Computed values

crystal & symmetry & theory & remark & energy relative to the rock-salt phase [meV/atom] \\
\hline
δ′-NbN & P63/mmc & WC & doubtful: it includes the strain energy of another functional's geometry & -166.4 \\
alpha-germanium(II) sulfide & - & rev-vdW-DF2 & - & -42.16 \\
B2 lead monoselenide & - & LDA & - & 240.0 \\
germanium(II) telluride & No. 186 & rev-vdW-DF2 & - & 170.0 \\
silver monochloride & No. 186 & revPBE & doubtful: it includes the strain energy of another functional's geometry & -65.12 \\
wurtzite magnesium monoxide & - & PBEsol & - & 118.5 \\
WC-type vanadium(III) nitride & - & MACE-MPA-0 (machine-learned potential) & - & 49.02 \\
wurtzite lithium chloride & - & WC & doubtful: it includes the strain energy of another functional's geometry & 17.94 \\